Calculated properties

At the r²SCAN+rVV10 level, a-P–Se–S (10 at.% P, 77 at.% Se and 13 at.% S) (remark: a learned potential made the glass) shows a harmonic heat capacity at 100 K of 0.243 J g⁻¹ K⁻¹, a harmonic heat capacity at 150 K of 0.290 J g⁻¹ K⁻¹, a harmonic heat capacity at 200 K of 0.316 J g⁻¹ K⁻¹, a harmonic heat capacity at 250 K of 0.331 J g⁻¹ K⁻¹, a harmonic heat capacity at 300 K of 0.341 J g⁻¹ K⁻¹ and a harmonic heat capacity at 400 K of 0.351 J g⁻¹ K⁻¹.

At the r2SCAN level, amorphous Co70B24Fe6 (remark: a learned potential made the glass) shows a harmonic heat capacity at 100 K of 0.225 J g⁻¹ K⁻¹, a harmonic heat capacity at 150 K of 0.323 J g⁻¹ K⁻¹, a harmonic heat capacity at 200 K of 0.384 J g⁻¹ K⁻¹, a harmonic heat capacity at 250 K of 0.423 J g⁻¹ K⁻¹, a harmonic heat capacity at 300 K of 0.449 J g⁻¹ K⁻¹ and a harmonic heat capacity at 400 K of 0.479 J g⁻¹ K⁻¹.

At the r²SCAN+rVV10 level, a-SiGeCaOx (Si:Ge:Ca = 57:29:14) (remark: a learned potential made the glass) shows a harmonic heat capacity at 500 K of 0.804 J g⁻¹ K⁻¹ and a harmonic heat capacity at 600 K of 0.849 J g⁻¹ K⁻¹.

According to r²SCAN+rVV10, a-Si0.247C0.753:H (11 at.% H, 2.117 g/cc) (remark: a learned potential made the glass) has a harmonic heat capacity at 500 K of 1.18 J g⁻¹ K⁻¹ and a harmonic heat capacity at 600 K of 1.29 J g⁻¹ K⁻¹.

At the r²SCAN+rVV10 level, a-NbTiTaOx (Nb:Ti:Ta = 57:37:6) (remark: a learned potential made the glass) shows a harmonic heat capacity at 500 K of 0.613 J g⁻¹ K⁻¹ and a harmonic heat capacity at 600 K of 0.636 J g⁻¹ K⁻¹.

At the r²SCAN+rVV10 level, amorphous In59Hf24Si17 oxide (remark: a learned potential made the glass) shows a harmonic heat capacity at 100 K of 0.157 J g⁻¹ K⁻¹, a harmonic heat capacity at 150 K of 0.228 J g⁻¹ K⁻¹, a harmonic heat capacity at 200 K of 0.282 J g⁻¹ K⁻¹, a harmonic heat capacity at 250 K of 0.323 J g⁻¹ K⁻¹, a harmonic heat capacity at 300 K of 0.354 J g⁻¹ K⁻¹ and a harmonic heat capacity at 400 K of 0.394 J g⁻¹ K⁻¹.

At the r²SCAN+rVV10 level, amorphous Sb27In9Se54S10 (remark: a learned potential made the glass) shows a harmonic heat capacity at 100 K of 0.207 J g⁻¹ K⁻¹, a harmonic heat capacity at 150 K of 0.240 J g⁻¹ K⁻¹, a harmonic heat capacity at 200 K of 0.256 J g⁻¹ K⁻¹, a harmonic heat capacity at 250 K of 0.264 J g⁻¹ K⁻¹, a harmonic heat capacity at 300 K of 0.269 J g⁻¹ K⁻¹ and a harmonic heat capacity at 400 K of 0.273 J g⁻¹ K⁻¹.

According to r²SCAN+rVV10, a-TaLaHfOx (Ta:La:Hf = 35:34:31) (remark: a learned potential made the glass) has a harmonic heat capacity at 500 K of 0.340 J g⁻¹ K⁻¹ and a harmonic heat capacity at 600 K of 0.351 J g⁻¹ K⁻¹.

At the r²SCAN+rVV10 level, amorphous Al74Si26 oxide (remark: a learned potential made the glass) shows a harmonic heat capacity at 100 K of 0.234 J g⁻¹ K⁻¹, a harmonic heat capacity at 150 K of 0.402 J g⁻¹ K⁻¹, a harmonic heat capacity at 200 K of 0.549 J g⁻¹ K⁻¹, a harmonic heat capacity at 250 K of 0.672 J g⁻¹ K⁻¹, a harmonic heat capacity at 300 K of 0.771 J g⁻¹ K⁻¹ and a harmonic heat capacity at 400 K of 0.913 J g⁻¹ K⁻¹.

According to r²SCAN+rVV10, a-BSiCaOx (B:Si:Ca = 44:39:17) (remark: a learned potential made the glass) has a harmonic heat capacity at 500 K of 1.03 J g⁻¹ K⁻¹ and a harmonic heat capacity at 600 K of 1.11 J g⁻¹ K⁻¹.

According to r²SCAN+rVV10, amorphous Ge27S73 (remark: a learned potential made the glass) has a harmonic heat capacity at 500 K of 0.551 J g⁻¹ K⁻¹ and a harmonic heat capacity at 600 K of 0.560 J g⁻¹ K⁻¹.

At the r²SCAN+rVV10 level, amorphous niobium tantalum oxide (Ta/(Nb+Ta) = 0.33) (remark: a learned potential made the glass) shows a harmonic heat capacity at 500 K of 0.474 J g⁻¹ K⁻¹ and a harmonic heat capacity at 600 K of 0.492 J g⁻¹ K⁻¹.

According to r²SCAN+rVV10, a-TaZrNbOx (Ta:Zr:Nb = 72:23:5) (remark: a learned potential made the glass) has a harmonic heat capacity at 100 K of 0.137 J g⁻¹ K⁻¹, a harmonic heat capacity at 150 K of 0.202 J g⁻¹ K⁻¹, a harmonic heat capacity at 200 K of 0.253 J g⁻¹ K⁻¹, a harmonic heat capacity at 250 K of 0.292 J g⁻¹ K⁻¹, a harmonic heat capacity at 300 K of 0.321 J g⁻¹ K⁻¹ and a harmonic heat capacity at 400 K of 0.359 J g⁻¹ K⁻¹.

At the r2SCAN level, amorphous Co80P20 (remark: a learned potential made the glass) shows a harmonic heat capacity at 500 K of 0.449 J g⁻¹ K⁻¹ and a harmonic heat capacity at 600 K of 0.455 J g⁻¹ K⁻¹.

At the r²SCAN+rVV10 level, a-SiAlSrOx (Si:Al:Sr = 70:15:15) (remark: a learned potential made the glass) shows a harmonic heat capacity at 100 K of 0.257 J g⁻¹ K⁻¹, a harmonic heat capacity at 150 K of 0.389 J g⁻¹ K⁻¹, a harmonic heat capacity at 200 K of 0.498 J g⁻¹ K⁻¹, a harmonic heat capacity at 250 K of 0.589 J g⁻¹ K⁻¹, a harmonic heat capacity at 300 K of 0.664 J g⁻¹ K⁻¹ and a harmonic heat capacity at 400 K of 0.776 J g⁻¹ K⁻¹.

According to r²SCAN+rVV10, amorphous B42Al39Ba19 oxide (remark: a learned potential made the glass) has a harmonic heat capacity at 500 K of 0.745 J g⁻¹ K⁻¹ and a harmonic heat capacity at 600 K of 0.790 J g⁻¹ K⁻¹.